Compound; Symmetry; Case; Method; Remark; Result
PtH4; I41md; -1% biaxial strain in the (001) plane; PET-OMAD-S (machine-learned potential); -; "strain energy per atom 0.403 meV per atom; average in-plane normal stress (+ tensile, − compressive) -0.812 GPa"
Cs2Pb2Br5I; Cmmm; +1.6% biaxial strain in the (010) plane, other dimensions held; DFT (LDA); -; "strain energy per atom 3.813 meV per atom; average in-plane normal stress (+ tensile, − compressive) 0.918 GPa"
AlGa2Sb3; Imm2; +2% [100] uniaxial strain; MACE-MPA-0 (machine-learned potential); -; "strain energy per atom 2.507 meV per atom; uniaxial stress σ (positive in tension) 1.338 GPa"
21R-SiC; -; +0.75% [0001] uniaxial strain; Vashishta (force field); -; "strain energy per atom 0.649 meV per atom; uniaxial stress σ (positive in tension) 2.697 GPa"
Cd2ZnCl6; P-3m1; +1.5% uniaxial strain along [11-20]; PBE+D3(BJ); -; "strain energy per atom 0.552 meV per atom; uniaxial stress σ (positive in tension) 0.495 GPa"
BiSbTe3; -; ultrathin sheet, ε_biax = +3% in plane; PBE+D3; -; "strain energy per atom 14.00 meV per atom; average in-plane stress σ2D (+ tensile, − compressive) 2.137 N/m"
Mo2W2NbTa; Amm2; +2% [010] uniaxial strain; PET-OMAD-S (machine-learned potential); -; "strain energy per atom 4.084 meV per atom; uniaxial stress σ (positive in tension) 4.141 GPa"
Sb2Se3; Pnma; -4.5% [001] uniaxial strain; PET-OMat-S+D3(BJ) (machine-learned potential); -; "strain energy per atom 7.761 meV per atom; uniaxial stress σ (positive in tension) -2.076 GPa"
H; Cmmm; [010]–[100] shear strain: +0.75%; DFT (LDA); doubtful: this method may have relaxed the cell to another structure than the given one; "strain energy per atom 0.319 meV per atom; shear stress component 0.329 GPa"
Cu2ZnSnS4; I-42m; +1.6% biaxial strain in the (100) plane; RPBE; -; "strain energy per atom 2.414 meV per atom; average in-plane normal stress (+ tensile, − compressive) 1.071 GPa"
VTaBe2C2; P-6m2; +0.75% isotropic strain within the (10-10) plane; PET-OMat-S (machine-learned potential); -; "strain energy per atom 1.621 meV per atom; average in-plane normal stress (+ tensile, − compressive) 3.859 GPa"
B-alpha SnCsI3; -; -1.6% [001] uniaxial strain; DFT-PBEsol; -; "strain energy per atom 1.836 meV per atom; uniaxial stress σ (positive in tension) -0.708 GPa"
α-quartz SiO2; P3221; +1.5% biaxial strain in the (11-20) plane; DFT-PBEsol; -; "strain energy per atom 1.342 meV per atom; average in-plane normal stress (+ tensile, − compressive) 1.318 GPa"
Ga2CaS4; Cccm; +0.75% [100] uniaxial strain; PET-OMAD-S (machine-learned potential); -; "strain energy per atom 0.411 meV per atom; uniaxial stress σ (positive in tension) 0.818 GPa"
Ru2GeSi; P21; +1.6% strain along the [010] axis, no transverse cell relaxation; DFT-PBE; -; "strain energy per atom 2.413 meV per atom; uniaxial stress σ (positive in tension) 3.924 GPa"
Ge4S7Se; P3m1; +3% biaxial strain in the (0001) plane, other dimensions held; PBE+D3(BJ); -; "strain energy per atom 18.29 meV per atom; average in-plane normal stress (+ tensile, − compressive) 4.791 GPa"
MgZnO2; P4/mmm; -4.5% uniaxial strain along [100], other dimensions held; DFT-PBE; -; "strain energy per atom 19.68 meV per atom; uniaxial stress σ (positive in tension) -14.86 GPa"
TiZrSrBaO6; Pmm2; -1.5% [001] uniaxial strain; vdW-DF-C09; -; "strain energy per atom 2.228 meV per atom; uniaxial stress σ (positive in tension) -3.565 GPa"
SnTi2; P63/mmc; -1% isotropic strain within the (0001) plane; DFT-PBEsol; -; "strain energy per atom 4.014 meV per atom; average in-plane normal stress (+ tensile, − compressive) -3.377 GPa"
SnGe; P3m1; -2.4% biaxial strain in the (0001) plane; GFN1-xTB (tight binding); -; "strain energy per atom 9.490 meV per atom; average in-plane normal stress (+ tensile, − compressive) -2.141 GPa"
Y4MgZnS8; F-43m; +1.5% uniaxial strain along [111]; MACE-MPA-0 (machine-learned potential); -; "strain energy per atom 1.258 meV per atom; uniaxial stress σ (positive in tension) 1.112 GPa"
Ni2Pt3Fe5; P4/mmm; -4.5% (100) biaxial strain, out-of-plane dimension fixed; DFT-PBEsol; doubtful; strain energy per atom 98.71 meV per atom
InSc2YN4; I-4m2; +1% isotropic strain within the (001) plane; PET-OMAD-S+D3(BJ) (machine-learned potential); -; "strain energy per atom 2.814 meV per atom; average in-plane normal stress (+ tensile, − compressive) 3.667 GPa"
SnHfZrPb3O9; Pm; +0.5% [100] uniaxial strain; PET-OMat-S (machine-learned potential); -; "strain energy per atom 0.159 meV per atom; uniaxial stress σ (positive in tension) 0.693 GPa"